DFT results

At the PET-OMAD-S (machine-learned potential) level, VS [P-6m2] shows an elastic tensor component C44 of 140.1 GPa, a Poisson's ratio ν_H in the Hill approximation of 0.219, a longitudinal acoustic velocity (polycrystalline average) of 7.839 km s⁻¹, an aggregate shear-wave velocity V_S of 4.701 km s⁻¹ and a Debye temperature derived from elastic moduli of 663.7 K.

According to GGA-PBEsol, Ga3BP4 [P-4m2] has a calculated VBM–CBM gap of 0.50 eV.

At the r²SCAN level, rhombohedral AlCOY [R-3m, no. 166] shows a lowest q = 0 optical phonon frequency ν_opt (minus sign if imaginary) of 109.3 cm^-1, an average ε_∞ of 7.495 and a directionally averaged long-wavelength refractive index of 2.738.

At the N12 level, RbHgAlF6 [P312] shows a lowest q = 0 optical phonon frequency ν_opt (minus sign if imaginary) of 54.47 cm^-1.

At the HSE06+D3 level, IrSeF [R3m] shows a calculated VBM–CBM gap of 2.32 eV.

According to MACE-MPA-0 (machine-learned potential), tetragonal thallium barium platinum oxide Tl₂BaPtO₄ [I-4m2, no. 119] (remark: without LO-TO splitting) has a highest optical phonon frequency at Γ of 502 cm^-1.

According to r2SCAN+SOC, orthorhombic AlAs₃In₃P [Pmm2, no. 25] (at 1 GPa) has a calculated VBM–CBM gap of 0.78 eV.

At the GGA-PBEsol level, tetragonal Sc-Au-Pt compound Sc₃Au₂Pt [P4/mmm, no. 123] shows a bulk elastic modulus of 128 GPa.

At the HSE06 level, orthorhombic potassium sodium sulfide KNaS [Pnma, no. 62] shows a formation energy per atom of -0.95 eV atom⁻¹.

At the CHGNet 0.3.0 (machine-learned potential) level, BaSrCa2O2Te2 [P3m1] (+2.4% biaxial strain in the (0001) plane) shows a strain-induced change in total energy of 5.151 meV atom⁻¹ and a mean in-plane normal stress in the tension-positive convention of 1.101 GPa.

According to GGA-PBEsol, monoclinic indium aluminum gallium sulfide In₂AlGaS₄ [Cm, no. 8] (+1% biaxial strain in the (010) plane) has a calculated smallest direct gap of 1.429 eV.

According to PET-MAD-S 1.6 (machine-learned potential), rhombohedral rubidium lithium phosphide RbLi₂P [R-3m, no. 166] has a bulk elastic modulus of 23 GPa.